Crystal; Case; Functional; Remark; Result
Ga2O3 in the amorphous phase; "O atom (bonded to 3 Ga; 2.95 Å from the defect) at an O vacancy holding two H (charge +2; as one H on metal and a hydroxyl; the missing O was bonded to 3 Ga; nearest metals Ga at 1.8 Å, Ga at 1.8 Å, Ga at 2.3 Å, Ga at 2.9 Å and Ga at 3.3 Å)"; DFT-r2SCAN; "such values missed their lab check; a learned potential made the glass"; "¹⁷O quadrupole coupling constant (C_Q) -4.15 MHz; η (EFG) 0.78"
amorphous In-Ga oxide (In:Ga = 1:5); "O atom (bonded to 3 Ga; 2.92 Å from the defect) at an O vacancy (charge 0; the missing O was bonded to 1 In and 2 Ga; nearest metals Ga at 1.6 Å, Ga at 2.1 Å, In at 2.2 Å, Ga at 3.0 Å and Ga at 3.3 Å)"; DFT-r2SCAN; "such values missed their lab check; a learned potential made the glass"; "¹⁷O quadrupole coupling constant (C_Q) 4.80 MHz; η (EFG) 0.34"
amorphous indium gallium zinc oxide with an atomic ratio of In:Ga:Zn = 5:1:6; O atom (bonded to 3 In and 1 Zn at 2.01 to 2.55 Å), defect-free quenched configuration #6; LAK on r2SCAN geometries; "such values missed their lab check; a learned potential made the glass"; ¹⁷O quadrupole coupling constant (C_Q) 0.96 MHz
a-GaZnO (Ga:Zn = 1:2); "O atom (bonded to 1 Ga and 3 Zn; 3.32 Å from the defect) at interstitial H (charge -1; as a hydroxyl; nearest metals Ga at 2.3 Å, Zn at 2.4 Å, Zn at 2.6 Å, Zn at 2.7 Å and Zn at 3.0 Å)"; DFT-r2SCAN; "such values missed their lab check; a learned potential made the glass; metals trap two of the electrons, and in HSE06 such forms are almost never as stable as charge +1; includes a lasting rearrangement of the glass"; "¹⁷O quadrupole coupling constant (C_Q) -1.88 MHz; η (EFG) 0.22"
a-InGaO (In:Ga = 2:1); O atom (bonded to 3 In and 1 Ga at 2.00 to 2.22 Å), defect-free quenched configuration #5; r2SCAN with semicore states; "such values missed their lab check; a learned potential made the glass"; ¹⁷O quadrupole coupling constant (C_Q) -2.04 MHz
amorphous indium gallium zinc oxide with an atomic ratio of In:Ga:Zn = 1:3:6; O atom (bonded to 1 In, 1 Ga and 2 Zn at 1.92 to 2.23 Å), defect-free quenched configuration #5; LAK on r2SCAN geometries; "such values missed their lab check; a learned potential made the glass"; ¹⁷O quadrupole coupling constant (C_Q) 2.99 MHz
a-InZnO (In:Zn = 2:1); "O atom (bonded to 3 In; 3.18 Å from the defect) at interstitial H (charge +1; as a hydroxyl; nearest metals Zn at 2.3 Å, In at 2.6 Å, In at 2.7 Å, In at 2.7 Å and In at 2.8 Å)"; DFT-r2SCAN; "such values missed their lab check; a learned potential made the glass; the structure isn't a minimum in HSE06"; "¹⁷O quadrupole coupling constant (C_Q) 3.46 MHz; η (EFG) 0.18"
amorphous In-Ga-Zn oxide (In:Ga:Zn = 2:1:3); O atom (bonded to 2 In, 1 Ga and 1 Zn at 1.84 to 2.30 Å), defect-free, quenched sample 7; r2SCAN with semicore states; "such values missed their lab check; a learned potential made the glass"; ¹⁷O quadrupole coupling constant (C_Q) 2.10 MHz
a-InZnO (In:Zn = 1:5); "O atom (bonded to 1 In and 3 Zn; 3.02 Å from the defect) at an O vacancy holding one H (charge +1; as H on metal; the missing O was bonded to 1 In and 3 Zn; nearest metals Zn at 2.0 Å, Zn at 2.2 Å, In at 2.6 Å, Zn at 2.7 Å and Zn at 3.2 Å)"; HSE06 on r2SCAN geometries; "such values missed their lab check; a learned potential made the glass"; ¹⁷O quadrupole coupling constant (C_Q) -1.27 MHz
amorphous In-Ga-Zn oxide (In:Ga:Zn = 4:1:1); "O atom (bonded to 3 In; 3.39 Å from the defect) at an O vacancy with one H 3.2 Å away (charge -1; as H on metal; the missing O was bonded to 2 In, 1 Ga and 1 Zn; the metals nearest to the vacant site are Ga at 1.5 Å, In at 1.9 Å, In at 2.1 Å, Ga at 3.7 Å and In at 3.8 Å)"; DFT-r2SCAN; "such values missed their lab check; a learned potential made the glass; it may ionize in a larger cell; metals trap two of the electrons, and in HSE06 such forms are almost never as stable as charge +1; includes a lasting rearrangement of the glass"; "¹⁷O quadrupole coupling constant (C_Q) 5.32 MHz; η (EFG) 0.55"
amorphous Ga-Zn oxide (Ga:Zn = 1:5); O atom (bonded to 3 Zn at 1.89 to 1.92 Å), defect-free, quenched sample 6; LAK on r2SCAN geometries; "such values missed their lab check; a learned potential made the glass"; ¹⁷O quadrupole coupling constant (C_Q) 4.91 MHz
amorphous indium gallium zinc oxide with an atomic ratio of In:Ga:Zn = 1:4:1; "O atom (bonded to 3 Ga; 3.84 Å from the defect) at interstitial H (charge -1; as H on metal; nearest metals In at 1.7 Å, Ga at 2.6 Å, In at 2.7 Å, Ga at 2.8 Å and Zn at 2.8 Å)"; DFT-r2SCAN; "such values missed their lab check; a learned potential made the glass; usually not the lowest form at this charge"; "¹⁷O quadrupole coupling constant (C_Q) 5.76 MHz; η (EFG) 0.36"
amorphous In-Ga-Zn oxide (In:Ga:Zn = 5:1:3); O atom (bonded to 2 In and 2 Zn at 1.98 to 2.35 Å), defect-free, quenched sample 5; LAK on r2SCAN geometries; "such values missed their lab check; a learned potential made the glass"; ¹⁷O quadrupole coupling constant (C_Q) 2.64 MHz
a-InGaO (In:Ga = 1:2); "O atom (neighbours Ga at 1.86 Å (which has 4 O), Ga at 1.87 Å (5 O), Ga at 1.91 Å (4 O); 3.06 Å from the defect) at an O vacancy (charge +2; the missing O was bonded to 2 Ga; nearest metals Ga at 1.9 Å, Ga at 2.7 Å, Ga at 2.8 Å, In at 2.8 Å and Ga at 3.1 Å)"; HSE06 on r2SCAN geometries; "such values missed their lab check; a learned potential made the glass"; "¹⁷O quadrupole coupling constant (C_Q) 4.69 MHz; η (EFG) 0.32"
amorphous In-Ga-Zn oxide (In:Ga:Zn = 1:1:2); O atom (bonded to 2 Ga and 1 Zn at 1.85 to 2.00 Å), defect-free, quenched sample 8; r2SCAN with semicore states; "such values missed their lab check; a learned potential made the glass"; ¹⁷O quadrupole coupling constant (C_Q) 4.63 MHz
a-GaZnO (Ga:Zn = 5:1); "O atom (bonded to 4 Ga; 3.88 Å from the defect) at an O vacancy holding two H (charge 0; as two H on metals; the missing O was bonded to 3 Ga; nearest metals Ga at 1.8 Å, Ga at 2.1 Å, Ga at 2.2 Å, Ga at 3.1 Å and Zn at 3.4 Å)"; DFT-r2SCAN; "such values missed their lab check; a learned potential made the glass"; "¹⁷O quadrupole coupling constant (C_Q) -1.63 MHz; η (EFG) 0.77"